Computed values

## L10 CdPt, J ⟂ [010] within the (101) surface plane, single crystal, Fuchs-Sondheimer-type diffuse surfaces with p = 0
r2SCAN + a Boltzmann size-effect model results
remark: not checked against measurements; its bulk resistivity comes from a calculation that missed its lab check
thin-film resistivity at 295 K and 5 nm thickness: 11.8 μΩ·cm
thin-film resistivity at 295 K and 10 nm thickness: 7.78 μΩ·cm
thin-film resistivity at 295 K and 20 nm thickness: 5.58 μΩ·cm